Task: estimate the r2SCAN+U result for Sr₂LaCoO₅ (space group P2₁/m).
Answer: V/N 14.1 Å³ per atom

Task: estimate the r²SCAN result for Cu₂PdGeO₅ (space group Pmma).
Answer: V/N 12.8 Å³ per atom